ZnLaSi [P$\bar{6}$m2, No. 187] / DFT-PBEsol / formation energy per atom -0.65 eV per atom